Computed values

| formula | symmetry | system | method | remark | result |
|---|---|---|---|---|---|
| amorphous indium gallium oxide (1:5 In:Ga) with one O replaced by N | - | averaged over sites | DFT-HSE06 | a learned potential made the glass; not checked against measurements, and a related check on crystals missed; the RPA puts such levels lower in energy | (+/-) charge transition level below the CBM 1.21 eV |
| dissociation of adsorbed NbF5 into adsorbed NbF4 and F on the Cl-covered, Si-terminated NbSi2(10-12) surface (7.8 Cl nm⁻²) | - | simulation cell of 1.53 nm² in the surface plane | harmonic transition-state theory on r2SCAN+rVV10//rev-vdW-DF2 | the same calculation in rev-vdW-DF2 missed its lab check on clean surfaces' barriers; the layer has a lower arrangement that the search missed; the surface itself rearranges; counts from the reactant's rearranged layer; any barrier to entering the layer is left out; may be too fast, as any rise to the separated fragments isn't counted | log10(reaction probability per collision from the gas) at 300 °C, site blocking by the layer ignored -2.4 |
| Ga3AlP4 | P-43m | Cd on Ga's site, an ordered alloy, with the pure elements as reservoirs | DFT-HSE06 | not checked against measurements | defect formation energy at mid-gap 1.18 eV; most stable charge state with the Fermi level at midgap -1 e; formation energy at the VBM for charge state 0 2.02 eV; formation energy at the VBM for charge state -1 2.32 eV |
| gas-phase reaction BH2Br + H2 → BH3 + HBr | - | - | transition-state theory with Eckart tunneling on PBE0-D3(BJ)//ωB97X-D3(BJ) | the same calculation in ωB97M-V missed its lab check on rates | log10 k at 100 °C (high-pressure limit, k in cm³ molecule⁻¹ s⁻¹) -22.5; log10 k at 200 °C (high-pressure limit, k in cm³ molecule⁻¹ s⁻¹) -20.2; log10 k at 300 °C (high-pressure limit, k in cm³ molecule⁻¹ s⁻¹) -18.7; log10 k at 400 °C (high-pressure limit, k in cm³ molecule⁻¹ s⁻¹) -17.7 |
| H-covered GaN(0001) with a 2×2 N-adatom reconstruction | - | reaction NH2(g) + H* → NH3(g) (abstraction by a radical) at a surface N adatom, 1.05 nm² slab cell | HSE06-D3(BJ)//r2SCAN+rVV10 | not checked against measurements; the surface has already gained unpaired spins | ΔE_ads before reaction (negative if bound) -1.69 eV |
| single Pt adatom on monolayer h-BN under 3% of biaxial tension | - | - | transition-state theory on HSE06//r2SCAN+rVV10 with r2SCAN+rVV10's prefactor | the same calculation in r2SCAN+rVV10 missed its lab check on barriers | single-path hopping rate in the most favourable direction at 25 °C 0.87 s⁻¹; single-path hopping rate in the most favourable direction at 100 °C 260 s⁻¹; single-path hopping rate in the most favourable direction at 250 °C 170000 s⁻¹; single-path hopping rate in the most favourable direction at 400 °C 6.1e+06 s⁻¹ |
| a-In–Ga–Zn–O with cation ratio In:Ga:Zn = 2:1:3 | - | O atom (bonded to 1 In, 1 Ga and 1 Zn at 1.89 to 2.12 Å), quenched structure 7, no defects | HSE06 on r2SCAN geometries | such values missed their lab check; a learned potential made the glass | C_Q (e²qQ/h) of ¹⁷O 6.15 MHz |
| amorphous Ga2O3 | - | O atom (bonded to 3 Ga at 1.83 to 1.91 Å) (the 4th highest in coupling of 5 such), defect-free, quenched sample 5 | DFT-r2SCAN | such values missed their lab check; a learned potential made the glass | C_Q (e²qQ/h) of ¹⁷O 5.70 MHz; electric field gradient asymmetry parameter 0.18 |